TiFe (space group P4mm) / r2SCAN meta-GGA (remark: the magnetic order is undecided) / net magnetization 0.41 Bohr magnetons per atom
CaEuTi2O6 (space group Cmmm, No. 65) / r2SCAN meta-GGA (remark: the magnetic order is undecided) / net magnetization 0.68 Bohr magnetons per atom